gaseous InMe(OiPr), name: isopropoxo(methyl)indium
functional: G0W0@ωB97X-D3(BJ)//ωB97X-D3(BJ)
remark: not checked against measurements
E_B of occupied level 13 (numbered from the HOMO, degenerate levels grouped): 15.7 eV
E_B of occupied level 14 (numbered from the HOMO, degenerate levels grouped): 18.7 eV
E_B of occupied level 15 (numbered from the HOMO, degenerate levels grouped): 21.7 eV
E_B of occupied level 16 (numbered from the HOMO, degenerate levels grouped): 22.2 eV
E_B of occupied level 17 (numbered from the HOMO, degenerate levels grouped): 23.6 eV
E_B of occupied level 18 (numbered from the HOMO, degenerate levels grouped): 24.2 eV

gaseous SiF4(py), name: tetrafluoro(pyridine)silicon
functional: G0W0@ωB97X-D3(BJ)//ωB97X-D3(BJ)
E_B of occupied level 13 (numbered from the HOMO, degenerate levels grouped): 17.2 eV
E_B of occupied level 14 (numbered from the HOMO, degenerate levels grouped): 17.4 eV
E_B of occupied level 15 (numbered from the HOMO, degenerate levels grouped): 17.5 eV
E_B of occupied level 16 (numbered from the HOMO, degenerate levels grouped): 19.2 eV
E_B of occupied level 17 (numbered from the HOMO, degenerate levels grouped): 19.5 eV

gaseous Si(NH2)(NMe2)3, name: aminotris(dimethylamino)silane
functional: G0W0@ωB97X-D3(BJ)//ωB97X-D3(BJ)
E_B of occupied level 13 (numbered from the HOMO, degenerate levels grouped): 16.6 eV
E_B of occupied level 14 (numbered from the HOMO, degenerate levels grouped): 17.3 eV
E_B of occupied level 15 (numbered from the HOMO, degenerate levels grouped): 20.0 eV

gaseous VCp2, name: bis(cyclopentadienyl)vanadium
functional: G0W0@ωB97X-D3(BJ)//ωB97X-D3(BJ)
remark: not checked against measurements
E_B of occupied level 13 (numbered from the HOMO, degenerate levels grouped): 22.3 eV
E_B of occupied level 14 (numbered from the HOMO, degenerate levels grouped): 26.8 eV

gaseous Ir(iPr-amd)(CO), name: carbonyl(N,N'-diisopropylacetamidinato)iridium
functional: G0W0@ωB97X-D3(BJ)//ωB97X-D3(BJ)
remark: not checked against measurements
E_B of occupied level 13 (numbered from the HOMO, degenerate levels grouped): 14.5 eV
E_B of occupied level 14 (numbered from the HOMO, degenerate levels grouped): 14.6 eV
E_B of occupied level 15 (numbered from the HOMO, degenerate levels grouped): 14.8 eV
E_B of occupied level 16 (numbered from the HOMO, degenerate levels grouped): 15.3 eV
E_B of occupied level 17 (numbered from the HOMO, degenerate levels grouped): 15.4 eV
E_B of occupied level 18 (numbered from the HOMO, degenerate levels grouped): 15.5 eV

gaseous TaCl2(OMe), name: dichloro(methoxo)tantalum
functional: G0W0@ωB97X-D3(BJ)//ωB97X-D3(BJ)
remark: not checked against measurements; spin-contaminated
E_B of occupied level 13 (numbered from the HOMO, degenerate levels grouped): 31.6 eV

gaseous BH(OtBu), name: (tert-butoxo)hydridoboron
functional: G0W0@ωB97X-D3(BJ)//ωB97X-D3(BJ)
remark: not checked against measurements
E_B of occupied level 13 (numbered from the HOMO, degenerate levels grouped): 16.0 eV
E_B of occupied level 14 (numbered from the HOMO, degenerate levels grouped): 17.1 eV
E_B of occupied level 15 (numbered from the HOMO, degenerate levels grouped): 19.9 eV
E_B of occupied level 16 (numbered from the HOMO, degenerate levels grouped): 22.9 eV
E_B of occupied level 17 (numbered from the HOMO, degenerate levels grouped): 25.7 eV
E_B of occupied level 18 (numbered from the HOMO, degenerate levels grouped): 31.9 eV

gaseous ZrCl2(NMe2), name: dichloro(dimethylamido)zirconium
functional: G0W0@ωB97X-D3(BJ)//ωB97X-D3(BJ)
remark: not checked against measurements
E_B of occupied level 13 (numbered from the HOMO, degenerate levels grouped): 16.4 eV
E_B of occupied level 14 (numbered from the HOMO, degenerate levels grouped): 20.5 eV
E_B of occupied level 15 (numbered from the HOMO, degenerate levels grouped): 23.5 eV
E_B of occupied level 16 (numbered from the HOMO, degenerate levels grouped): 24.1 eV
E_B of occupied level 17 (numbered from the HOMO, degenerate levels grouped): 27.8 eV
E_B of occupied level 18 (numbered from the HOMO, degenerate levels grouped): 36.9 eV

gaseous Co(MeCp), name: (methylcyclopentadienyl)cobalt
functional: G0W0@ωB97X-D3(BJ)//ωB97X-D3(BJ)
remark: not checked against measurements
E_B of occupied level 13 (numbered from the HOMO, degenerate levels grouped): 13.2 eV
E_B of occupied level 14 (numbered from the HOMO, degenerate levels grouped): 14.3 eV
E_B of occupied level 15 (numbered from the HOMO, degenerate levels grouped): 14.3 eV
E_B of occupied level 16 (numbered from the HOMO, degenerate levels grouped): 16.3 eV
E_B of occupied level 17 (numbered from the HOMO, degenerate levels grouped): 17.1 eV
E_B of occupied level 18 (numbered from the HOMO, degenerate levels grouped): 17.5 eV

gaseous SiH3(CH2tBu), name: (neopentyl)silane
functional: G0W0@ωB97X-D3(BJ)//ωB97X-D3(BJ)
remark: not checked against measurements
E_B of occupied level 13 (numbered from the HOMO, degenerate levels grouped): 22.3 eV
E_B of occupied level 14 (numbered from the HOMO, degenerate levels grouped): 25.9 eV

gaseous Ir(thd)(CO), name: carbonyl(2,2,6,6-tetramethyl-3,5-heptanedionato)iridium
functional: G0W0@ωB97X-D3(BJ)//ωB97X-D3(BJ)
remark: not checked against measurements
E_B of occupied level 13 (numbered from the HOMO, degenerate levels grouped): 13.9 eV
E_B of occupied level 14 (numbered from the HOMO, degenerate levels grouped): 13.9 eV
E_B of occupied level 15 (numbered from the HOMO, degenerate levels grouped): 14.4 eV
E_B of occupied level 16 (numbered from the HOMO, degenerate levels grouped): 14.7 eV
E_B of occupied level 17 (numbered from the HOMO, degenerate levels grouped): 14.9 eV
E_B of occupied level 18 (numbered from the HOMO, degenerate levels grouped): 15.1 eV

gaseous As(CF3), name: (trifluoromethyl)arsenic
functional: G0W0@ωB97X-D3(BJ)//ωB97X-D3(BJ)
remark: not checked against measurements
E_B of occupied level 13 (numbered from the HOMO, degenerate levels grouped): 23.6 eV
E_B of occupied level 14 (numbered from the HOMO, degenerate levels grouped): 38.1 eV
E_B of occupied level 15 (numbered from the HOMO, degenerate levels grouped): 40.8 eV

gaseous Ru(C4H6)(CO)2, name: (butadiene)dicarbonylruthenium
functional: G0W0@ωB97X-D3(BJ)//ωB97X-D3(BJ)
remark: not checked against measurements
E_B of occupied level 13 (numbered from the HOMO, degenerate levels grouped): 15.6 eV
E_B of occupied level 14 (numbered from the HOMO, degenerate levels grouped): 17.1 eV
E_B of occupied level 15 (numbered from the HOMO, degenerate levels grouped): 18.0 eV
E_B of occupied level 16 (numbered from the HOMO, degenerate levels grouped): 18.5 eV
E_B of occupied level 17 (numbered from the HOMO, degenerate levels grouped): 20.9 eV
E_B of occupied level 18 (numbered from the HOMO, degenerate levels grouped): 23.0 eV

gaseous CuCl(vtms), name: chloro(vinyltrimethylsilane)copper
functional: G0W0@ωB97X-D3(BJ)//ωB97X-D3(BJ)
remark: not checked against measurements
E_B of occupied level 13 (numbered from the HOMO, degenerate levels grouped): 14.4 eV
E_B of occupied level 14 (numbered from the HOMO, degenerate levels grouped): 14.8 eV
E_B of occupied level 15 (numbered from the HOMO, degenerate levels grouped): 15.3 eV
E_B of occupied level 16 (numbered from the HOMO, degenerate levels grouped): 16.1 eV
E_B of occupied level 17 (numbered from the HOMO, degenerate levels grouped): 17.2 eV
E_B of occupied level 18 (numbered from the HOMO, degenerate levels grouped): 20.1 eV

gaseous MoCp(OH)2, name: (cyclopentadienyl)dihydroxomolybdenum
functional: G0W0@ωB97X-D3(BJ)//ωB97X-D3(BJ)
remark: not checked against measurements; a ground state's spin is unsure
E_B of occupied level 13 (numbered from the HOMO, degenerate levels grouped): 15.9 eV
E_B of occupied level 14 (numbered from the HOMO, degenerate levels grouped): 16.3 eV
E_B of occupied level 15 (numbered from the HOMO, degenerate levels grouped): 18.0 eV
E_B of occupied level 16 (numbered from the HOMO, degenerate levels grouped): 18.4 eV
E_B of occupied level 17 (numbered from the HOMO, degenerate levels grouped): 23.0 eV
E_B of occupied level 18 (numbered from the HOMO, degenerate levels grouped): 27.3 eV

gaseous SiCl2(OtBu), name: (tert-butoxo)dichlorosilicon
functional: G0W0@ωB97X-D3(BJ)//ωB97X-D3(BJ)
remark: not checked against measurements
E_B of occupied level 13 (numbered from the HOMO, degenerate levels grouped): 13.6 eV
E_B of occupied level 14 (numbered from the HOMO, degenerate levels grouped): 13.8 eV
E_B of occupied level 15 (numbered from the HOMO, degenerate levels grouped): 14.0 eV
E_B of occupied level 16 (numbered from the HOMO, degenerate levels grouped): 14.2 eV
E_B of occupied level 17 (numbered from the HOMO, degenerate levels grouped): 14.7 eV
E_B of occupied level 18 (numbered from the HOMO, degenerate levels grouped): 15.7 eV